Simulation summary

Compound  Space group  Case  measured  Theory  Result
Pt2La4I  No. 166  -  -  r2SCAN+rVV10  V/N 34 Å3/atom
AgNi2La2  No. 65  (010) surface plane, nonmagnetic calculation  -  DFT (r2SCAN)  surface energy γ 0.8 J m-2
ZrGe2  Cmcm  (010) surface  -  DFT (r2SCAN)  adsorption energy of the undissociated H2 molecule with the r²SCAN meta-GGA -0.09 eV
K3BP2  No. 15  (11-1) surface plane  -  DFT (r2SCAN)  ionization potential 3.2 eV
α-AlTi3C2  -  -  density 4.2 g/cm³ (312 MAX phase)  r2SCAN+rVV10  ρ_calc 4.28 g/cm³; E_hull (compound itself excluded from the hull) -9 meV per atom; cohesive energy per atom 6.55 eV per atom; N(EF) 0.28 per eV per atom
TlMgLi2  No. 225  -  -  r2SCAN+rVV10  elongation of the Wulff shape 1; Wulff shape flatness 1; Wulff-shape surface energy Σγ_hkl A_hkl/ΣA_hkl 0.76 J m-2; energy of formation of a 5 nm nanocrystal -0.109 eV per atom; sphericity (Wulff construction) 0.97
layered α-AlLiO2  -  -  -  DFT (r2SCAN)  computed min. direct gap 7.64 eV
Be2Ge2AsP3  No. 5  -  -  DFT (r2SCAN)  net spin moment 0.0 Bohr magnetons per atom